Simulation summary

Within PBE+D3, La6ZnSnC2 (space group P4/mmm) is found to have a ΔEf of -0.23 eV atom⁻¹.